Calculated properties

formula; symmetry; system; functional; remark; result
Co3Ir2 (001) surface; Immm; 6.5 Å thick; BLYP; -; "DOS near E_F (about ±0.2 eV) 1.648 states/eV per atom; spin polarisation of the electronic states near the Fermi level -18.35 %; largest on-site spin moment 1.702 μ_B"
PdF2; Pa-3; -; DFT (PBEsol); doubtful: a missing or small moment may come from starting with too little spin, or none; DOS near E_F (about ±0.4 eV) 0.678 states/eV per atom
ordered Ta0.5Nb0.5As0.5P0.5; Imm2; -; PET-OMat-S (machine-learned potential); -; K_0 181 GPa
ordered Sb2Te2.5Se0.5; P1; neutral vacant antimony site (site 3 of 4), 30-atom host supercell, chemical potentials taken from the elemental phases; MACE-MPA-0+D3(BJ) (machine-learned potential); -; defect formation enthalpy ΔH_f 0.99 eV
ZrTiSi2; Pmn21; neutral Zr interstitial, 32-atom cell; r2SCAN meta-GGA; -; DOS near E_F (about ±0.4 eV) 0.357 states/eV per atom
Sc2F3Br3; R3; sheet, number of layers: 1; PBE0+D3(BJ); -; calculated smallest direct gap 5.422 eV
ordered Ga0.5Al0.5B2N3; Cm; lead incorporated on the aluminum sublattice, site fraction 1/6; DFT-LDA; -; "total spin magnetic moment of the cell 1 μ_B; largest on-site spin moment 0.409 μ_B"
Hf4Zr2TiIrSi8; Pm; -; optB88-vdW; doubtful: it includes the strain energy of another functional's geometry; ΔE_f -0.65 eV atom⁻¹